Calculated properties

RPBE//rev-vdW-DF2 predicts that [CH3][N]1[Si]2[N]([CH3])[C]12[CH3] adsorbed on Ru(10-11) (remark: the same calculation in rev-vdW-DF2 missed its lab check; a bond is so stretched that an adsorbate may be little more than its pieces) has a formation energy with CH4(g), NH3(g), SiH4(g) and H2(g) as reference species of 3.90 eV.

rev-vdW-DF2//r2SCAN+rVV10 predicts that the reaction SiH2Cl2(g) → SiHCl2* + H* (dissociative adsorption) at two neighbouring rebonded atoms at a step's foot (bare Si and bare Si) on clean vicinal Si(001)-2×1 with rebonded SB steps (surface supercell of 4.73 nm²) (remark: not checked against measurements; a structure isn't fully relaxed; its electronic state is in doubt; the steps were kept buckled, though a level form with spins is lower in some methods) has a product energy referenced to the separated reactants of -2.27 eV.

r2SCAN+rVV10 on r2SCAN geometries predicts that an Cs atom inserted into amorphous Si3N4 (EF at midgap) (remark: not checked against measurements; a learned potential made the glass; the guest binds to a flaw of the glass in some cells) has a lowest-energy charge state of 1 e.

DFT-r2SCAN gives a Ga atom (bonded to 5 O at 1.81 to 2.28 Å) in reduced-density amorphous InGaZnO4 (ρ = 5.53 g cm⁻³) (undefected host, quenched structure no. 7) (remark: such values missed their lab check; a learned potential made the glass) a ⁷¹Ga C_Q of -16.7 MHz and an EFG asymmetry parameter η of 0.78.

scalar-relativistic ωB97M-V gives the isolated neutral He–La diatomic system (lowest-energy state found, with respect to the isolated atoms) (remark: not checked against measurements) a V(r = 1.4 Å) of 7.038 eV, a V(r = 1.5 Å) of 4.853 eV, a V(r = 1.6 Å) of 3.312 eV, a V(r = 1.8 Å) of 1.514 eV, a V(r = 2 Å) of 0.705 eV and a V(r = 2.2 Å) of 0.370 eV.

DFT-r2SCAN gives an In atom (with a share of the trapped electrons; neighbours O at 2.05, 2.12 and 2.16 Å; nearest metal Ga at 2.69 Å; 1.92 Å from the defect) at an O vacancy (charge 0; the missing O was bonded to 1 In, 1 Ga and 1 Zn; nearest metals Ga at 1.5 Å, In at 1.9 Å, Zn at 2.5 Å, Ga at 3.4 Å and Zn at 3.5 Å) in a-InGaZnO (In:Ga:Zn = 2:1:1) (remark: a learned potential made the glass) a change in s-orbital occupation in the atomic sphere relative to the same atom in the defect-free structure of 0.08.

r2SCAN on HSE06 geometries predicts that Al(i) in α-aluminum(III) oxide (R-3c, No. 167) (charge 0, spin 1/2, about C3 symmetry, nucleus: O with 3 Al at 1.75 to 1.80 Å, 2.94 Å from the atom with the most spin, mean of 3 alike) (remark: the state is in doubt) has a local spin population from Voronoi analysis of 0.050 electrons.

ωB97M-V//r2SCAN+rVV10 predicts that AlMe2Cl adsorbed on chlorinated rutile TiO2(110), with 2.6 terminal Cl and 2.6 bridging Cl per nm² (non-dissociative adsorption, θ = 0.87 nm⁻²) (remark: not checked against measurements; depends on the slab's thickness; at best metastable, as a reacted form is lower in r2SCAN+rVV10) has an adsorption energy referenced to ½ [Me2AlCl]2 of -1.03 eV.